Calculated properties

amorphous In-Ga oxide (In:Ga = 2:1), In atom (bonded to 6 O; 2.80 Å from the defect) at interstitial H (charge -1; as a hydroxyl; nearest metals Ga at 2.4 Å, In at 2.7 Å, In at 2.8 Å, Ga at 2.8 Å and In at 3.0 Å) by DFT-r2SCAN (remark: not checked against measurements; a learned potential made the glass; it may ionize in a larger cell; metals trap two of the electrons, and in HSE06 such forms are almost never as stable as charge +1; without the cell's charged background, about 0.2 eV higher per unit of positive charge; with the core hole its sign may differ) -> In 1s binding energy shift in the initial-state approximation, relative to the In mean in the pristine film -0.16 eV, initial-state ΔBE(In 1s) vs. the same atom without the defect 0.01 eV
a-InGaZnO (In:Ga:Zn = 2:1:3), In atom (with a share of the trapped electrons; neighbours O at 2.20, 2.22, 2.23 and 2.48 Å; nearest metal Ga at 2.67 Å; 2.86 Å from the defect) at interstitial H (charge -1; as a hydroxyl; nearest metals In at 2.5 Å, In at 2.5 Å, Zn at 2.9 Å, In at 2.9 Å and Zn at 3.0 Å) by DFT-r2SCAN (remark: not checked against measurements; a learned potential made the glass; metals trap two of the electrons, and in HSE06 such forms are almost never as stable as charge +1; includes a lasting rearrangement of the glass; without the cell's charged background, about 0.2 eV higher per unit of positive charge; with the core hole its sign may differ) -> In 1s binding energy shift in the initial-state approximation, relative to the In mean in the pristine film 0.49 eV, initial-state ΔBE(In 1s) vs. the same atom without the defect 0.26 eV
a-InGaZnO (In:Ga:Zn = 3:2:1), In atom (bonded to 5 O; to 6 O without the defect; 2.50 Å from the defect) at an O vacancy (charge 0; the missing O was bonded to 3 In; nearest metals In at 1.9 Å, In at 1.9 Å, In at 2.5 Å, In at 3.0 Å and Ga at 3.4 Å) by DFT-r2SCAN (remark: not checked against measurements; a learned potential made the glass; with the core hole its sign may differ) -> In 1s binding energy shift in the initial-state approximation, relative to the In mean in the pristine film -0.06 eV, initial-state ΔBE(In 1s) vs. the same atom without the defect 0.40 eV
amorphous In-Ga-O with In:Ga = 1:2, In atom (bonded to 5 O and 1 H; to 6 O without the defect; 2.36 Å from the defect) at an O vacancy holding one H (charge -1; as H on metal; the missing O was bonded to 2 In and 1 Ga; nearest metals Ga at 1.6 Å, In at 2.4 Å, In at 2.5 Å, Ga at 3.2 Å and Ga at 3.4 Å) by DFT-r2SCAN (remark: not checked against measurements; a learned potential made the glass; metals trap two of the electrons, and in HSE06 such forms are almost never as stable as charge +1; includes a lasting rearrangement of the glass; without the cell's charged background, about 0.2 eV higher per unit of positive charge; with the core hole its sign may differ) -> In 1s binding energy shift in the initial-state approximation, relative to the In mean in the pristine film 0.30 eV, initial-state ΔBE(In 1s) vs. the same atom without the defect 0.48 eV